Calculated properties

| compound | symmetry | case | functional | remark | strain normal to the (0001) plane [%] |
|---|---|---|---|---|---|
| CuCaP | P63/mmc | -1% (0001) biaxial strain | r²SCAN | - | 0.748 |
| quartz-type BPO4 | P3121 | +1% (0001) biaxial strain | GGA-PBEsol | - | -0.388 |
| MgZnSn2O6 | R3 | +2.4% biaxial strain in the (0001) plane | GGA-PBEsol | - | -1.903 |
| SnGeSe2 | R-3m | -1% (0001) biaxial strain | GGA-PBEsol | - | 0.990 |
| FeRuBi2O6 | R3 | +2.4% (0001) biaxial strain | GGA-PBE | not the ground state | -3.412 |
| TiSiC2 | P3m1 | -1.5% (0001) biaxial strain | GGA-PBEsol | - | 0.901 |
| GaInSe2 | P3m1 | +1.5% (0001) biaxial strain | r²SCAN+D3(BJ) | - | -0.819 |
| AlHf4N3 | P63/mmc | -1% (0001) biaxial strain | GGA-PBEsol | - | 0.766 |
| GaAlN2 | P3m1 | +3% biaxial strain in the (0001) plane | GGA-PBEsol | - | -1.618 |
| Pb2SeTe | R-3m | -1% biaxial strain in the (0001) plane | GGA-PBE | - | 1.023 |
| 4H-SiC | - | +0.75% (0001) biaxial strain | LDA | - | -0.155 |
| Al2Nb3Ti3C4 | P-3m1 | +1% (0001) biaxial strain | r²SCAN | - | -0.588 |